Calculated properties

Crystal; Symmetry; Theory; Result
BaSrZnAl; R3m; r2SCAN; "density of electronic states g(E) within roughly 0.2 eV on either side of the Fermi level 1.033 states/eV per atom; average electron speed at the Fermi level 2.514 10⁵ m/s; direction-averaged Drude plasma frequency 2.660 eV; Drude ħω_p (ab-plane component) 3.162 eV; c-axis unscreened plasma energy 1.110 eV; mean ρ0 × λ over crystal directions 23.73 10⁻¹⁶ Ω m²"
Cd2Zn2SeS3; C2; BEEF-vdW; cell volume per atom 24.2 Å³/atom